Calculated properties

Task: estimate the LAK on r²SCAN geometries result for an O atom (bonded to 1 In, 1 Ga and 1 Zn; 3.99 Å from the defect) at interstitial H (charge +1; as a hydroxyl; nearest metals Ga at 2.4 Å, Ga at 2.6 Å, Zn at 2.7 Å, Zn at 2.9 Å and In at 3.2 Å) in amorphous InGaZnO4 of low density (4.75 g/cm³) (remark: such values missed their lab check; a learned potential made the glass).
Answer: C_Q(¹⁷O) 4.21 MHz